{"compound": "AgC₂S₂O₆F₆(010)", "space_group": "P-1", "system": "O termination above F, from the bulk band edges", "method": "r2SCAN+rVV10", "E_vac − E_VBM [eV]": 8.19}
{"compound": "BaUTiO₆(100)", "space_group": "P2₁/c", "system": "Ba termination above O, from the bulk band edges", "method": "hybrid DFT (HSE06)", "E_vac − E_VBM [eV]": 4.66}
{"compound": "SrTi(BO₃)₂(01-12)", "space_group": "R-3", "system": "a half-occupied layer of O termination above B, O, a half-occupied layer of O and SrTi, from the bulk band edges", "method": "DFT (r2SCAN)", "E_vac − E_VBM [eV]": 7.52}
{"compound": "grattarolaite (Fe3O3(PO4))", "space_group": "R3m", "system": "(11-20) surface, ending in half a plane of FeO over half a plane of FeO and O, from the bulk band edges", "method": "r2SCAN+U", "E_vac − E_VBM [eV]": 7.75}
{"compound": "CsSO₃F(010)", "space_group": "P2₁/c", "system": "OF termination above Cs, from the bulk band edges", "method": "hybrid DFT (HSE06)", "E_vac − E_VBM [eV]": 8.28}
{"compound": "BiSb₃Te₆(0001)", "space_group": "R-3m", "system": "4 Te termination above BiSb₃, from the bulk band edges", "method": "r2SCAN+rVV10", "E_vac − E_VBM [eV]": 4.77}
{"compound": "Co(VO)₂(PO₄)₂(001)", "space_group": "P2₁/c", "system": "O termination above a half-occupied layer of P and 2 O, from the bulk band edges", "method": "r2SCAN+U", "E_vac − E_VBM [eV]": 7.02}
{"compound": "Ba₂FeTaO₆(100)", "space_group": "Fm-3m", "system": "a half-occupied layer of Ba₂O₂ termination above FeTaO₄, from the bulk band edges", "method": "hybrid DFT (HSE06)", "E_vac − E_VBM [eV]": 4.75}
{"compound": "ordered Hg₀.₅Zn₀.₅S(110)", "space_group": "Pmc2₁", "system": "HgZnS₂ termination above HgZnS₂, from the bulk band edges", "method": "hybrid DFT (HSE06)", "E_vac − E_VBM [eV]": 6.35}
{"compound": "Rb2AgCl3", "space_group": "Pnma", "system": "(100) surface, ending in Rb over Cl (out of AgCl), Rb, Cl, Ag (out of AgCl) and Cl, from the bulk band edges", "method": "r2SCAN+rVV10", "E_vac − E_VBM [eV]": 4.38}
{"compound": "SrMo₃O₆(PO₄)₂(001)", "space_group": "P2₁/m", "system": "O termination above O and O, from the bulk band edges", "method": "r2SCAN+U", "E_vac − E_VBM [eV]": 6.90}
{"compound": "ordered Sc₀.₅Al₀.₅N(010)", "space_group": "Pmc2₁", "system": "ScN termination above Al, from the bulk band edges", "method": "DFT (r2SCAN)", "E_vac − E_VBM [eV]": 3.87}